First-principles data

monoclinic (P21/c) HfO2 with Al on 12.5% of the cation sites, Ge on 6.25% of the cation sites and compensating vacancies on 3.12% of the O sites, stress-free, one quasi-random Hf26Al4Ge2O62 cell; DFT-HSE06 (remark: not checked against measurements); calculated E_g (counting any defect levels): 5.2 eV
tetragonal ZrO2 (P42/nmc) whose cation sites are 12.5% La and 6.25% Si and whose O sites are 3.12% vacant for charge compensation, stress-free, one quasi-random Zr26La4Si2O62 cell; DFT-HSE06 (remark: not checked against measurements; the tetragonal cell is distorted, and is tetragonal only on average); calculated E_g (counting any defect levels): 5.4 eV
anatase modification of TiO2, (101) film at -1% biaxial strain, space group C2/m; HSE06 on r2SCAN+rVV10 geometries (remark: not checked against measurements); calculated E_g: 3.7 eV
Ce-doped polar orthorhombic HfO2 (Pca2₁) with Ce on 6.25% of cation sites, (111) film at +3% biaxial strain, one quasi-random Hf30Ce2O64 cell, uniform polarization reversal with the polar and spacer layers swapping roles; HSE06 on r2SCAN+rVV10 geometries; calculated E_g (at the transition state): 4.1 eV
antipolar orthorhombic Pbca HfO2 with a silicon cation fraction of 6.25%, clamped to the polar phase's (001) plane at +1% biaxial strain, in its own lowest orientation, one quasi-random Hf30Si2O64 cell; DFT-PBEsol (remark: not checked against measurements); calculated E_g (counting any defect levels): 3.8 eV
α-PbO2 phase of TiO2 with 4 tellurium in place of titanium per 8 formula units, one quasi-random cell, stress-free, space group P1; HSE06 on r2SCAN+rVV10 geometries (remark: not checked against measurements; functionals give different forms of the α-PbO2-type cell; the α-PbO2-type cell's phonons weren't tested); calculated E_g: 3.7 eV
4H-YAlO3, stress-free, space group P31c; HSE06 on r2SCAN+rVV10 geometries (remark: not checked against measurements; the 4H hexagonal cell's phonons weren't tested); calculated E_g: 6.9 eV
anatase-phase TiO2 with tungsten substituting for 2 of the titanium atoms and 1 titanium vacancy in 8 formula units, lowest arrangement found, stress-free, space group P2; HSE06 on r2SCAN+rVV10 geometries (remark: not checked against measurements); calculated E_g: 3.2 eV